{"compound": "isolated neutral Al–I atom pair", "system": "lowest electronic state found, spin-unrestricted", "method": "scalar-relativistic r2SCAN", "Nα − Nβ at R = 0.6 Å": 0.00, "Nα − Nβ at R = 0.7 Å": 0.00, "Nα − Nβ at R = 0.8 Å": 0.00, "Nα − Nβ at R = 0.9 Å": 0.00, "Nα − Nβ at R = 1 Å": 0.00, "Nα − Nβ at R = 1.1 Å": 0.00}
{"compound": "an isolated pair of neutral N and As atoms", "system": "lowest electronic state found, spin-unrestricted", "method": "scalar-relativistic r2SCAN", "Nα − Nβ at R = 0.125 Å": 2, "Nα − Nβ at R = 0.15 Å": 2, "Nα − Nβ at R = 0.2 Å": 2, "Nα − Nβ at R = 0.25 Å": 2, "Nα − Nβ at R = 0.3 Å": 2, "Nα − Nβ at R = 0.35 Å": 0.00}
{"compound": "isolated neutral Cu–Sn atom pair", "system": "lowest electronic state found, spin-unrestricted", "method": "scalar-relativistic r2SCAN", "Nα − Nβ at R = 1.3 Å": 3, "Nα − Nβ at R = 1.4 Å": 3, "Nα − Nβ at R = 1.5 Å": 3, "Nα − Nβ at R = 1.6 Å": 1, "Nα − Nβ at R = 1.8 Å": 1, "Nα − Nβ at R = 2 Å": 1}
{"compound": "an isolated pair of neutral B and Fe atoms", "system": "lowest electronic state found, spin-unrestricted", "method": "scalar-relativistic Hartree-Fock", "remark": "unlike r2SCAN's", "Nα − Nβ at R = 0.8 Å": 3, "Nα − Nβ at R = 0.9 Å": 3, "Nα − Nβ at R = 1 Å": 3, "Nα − Nβ at R = 1.1 Å": 3, "Nα − Nβ at R = 1.2 Å": 3, "Nα − Nβ at R = 1.3 Å": 3}
{"compound": "isolated neutral Ti–Ga atom pair", "system": "lowest electronic state found, spin-unrestricted", "method": "scalar-relativistic Hartree-Fock", "remark": "unlike r2SCAN's", "Nα − Nβ at R = 0.4 Å": 3, "Nα − Nβ at R = 0.45 Å": 1, "Nα − Nβ at R = 0.6 Å": 5, "Nα − Nβ at R = 0.9 Å": 5, "Nα − Nβ at R = 1 Å": 5, "Nα − Nβ at R = 1.1 Å": 5}
{"compound": "isolated neutral P–Pb atom pair", "system": "lowest electronic state found, spin-unrestricted", "method": "scalar-relativistic MP2", "remark": "unlike r2SCAN's", "Nα − Nβ at R = 0.5 Å": 1}
{"compound": "isolated neutral Zn–Pb atom pair", "system": "lowest electronic state found, spin-unrestricted", "method": "scalar-relativistic PBE0", "remark": "unlike r2SCAN's", "Nα − Nβ at R = 0.35 Å": 4}
{"compound": "isolated neutral Ar–Zr atom pair", "system": "lowest electronic state found, spin-unrestricted", "method": "scalar-relativistic r2SCAN", "Nα − Nβ at R = 0.7 Å": 2, "Nα − Nβ at R = 0.8 Å": 2, "Nα − Nβ at R = 0.9 Å": 2, "Nα − Nβ at R = 1 Å": 2, "Nα − Nβ at R = 1.1 Å": 4, "Nα − Nβ at R = 2.2 Å": 4}
{"compound": "isolated neutral He–V atom pair", "system": "lowest electronic state found, spin-unrestricted", "method": "scalar-relativistic r2SCAN", "Nα − Nβ at R = 2.2 Å": 5, "Nα − Nβ at R = 2.4 Å": 5}
{"compound": "an isolated pair of neutral Mn and Rb atoms", "system": "lowest electronic state found, spin-unrestricted", "method": "scalar-relativistic PBE0", "remark": "unlike r2SCAN's", "Nα − Nβ at R = 0.35 Å": 2, "Nα − Nβ at R = 1.4 Å": 2, "Nα − Nβ at R = 3 Å": 6}
{"compound": "isolated neutral Se–Rb atom pair", "system": "lowest electronic state found, spin-unrestricted", "method": "scalar-relativistic LDA", "remark": "unlike r2SCAN's", "Nα − Nβ at R = 0.4 Å": 1}
{"compound": "an isolated pair of neutral Ne and Re atoms", "system": "lowest electronic state found, spin-unrestricted", "method": "scalar-relativistic r2SCAN", "Nα − Nβ at R = 2 Å": 5, "Nα − Nβ at R = 2.2 Å": 5, "Nα − Nβ at R = 2.4 Å": 5, "Nα − Nβ at R = 2.6 Å": 5, "Nα − Nβ at R = 2.8 Å": 5, "Nα − Nβ at R = 3 Å": 5}
{"compound": "isolated neutral B–Cs atom pair", "system": "lowest electronic state found, spin-unrestricted", "method": "scalar-relativistic ωB97M-V", "remark": "the basis may hold a barely bound electron too tightly; unlike r2SCAN's", "Nα − Nβ at R = 0.15 Å": 2}
{"compound": "an isolated pair of neutral He and Mn atoms", "system": "lowest electronic state found, spin-unrestricted", "method": "scalar-relativistic PBE0", "remark": "unlike r2SCAN's", "Nα − Nβ at R = 0.35 Å": 3}
{"compound": "isolated neutral Sc–Nb atom pair", "system": "lowest electronic state found, spin-unrestricted", "method": "scalar-relativistic LDA", "remark": "unlike r2SCAN's", "Nα − Nβ at R = 0.45 Å": 0.00, "Nα − Nβ at R = 1.2 Å": 2, "Nα − Nβ at R = 1.3 Å": 2, "Nα − Nβ at R = 1.4 Å": 2, "Nα − Nβ at R = 1.5 Å": 2, "Nα − Nβ at R = 1.6 Å": 2}
{"compound": "isolated neutral Ga–Pb atom pair", "system": "lowest electronic state found, spin-unrestricted", "method": "scalar-relativistic r2SCAN", "Nα − Nβ at R = 0.9 Å": 1, "Nα − Nβ at R = 1 Å": 1, "Nα − Nβ at R = 1.1 Å": 1, "Nα − Nβ at R = 1.2 Å": 1, "Nα − Nβ at R = 1.3 Å": 1, "Nα − Nβ at R = 1.4 Å": 1}